Calculated properties

CaMgZn [#14] was studied in r2SCAN meta-GGA, where its formation energy per atom equals -0.20 eV atom⁻¹.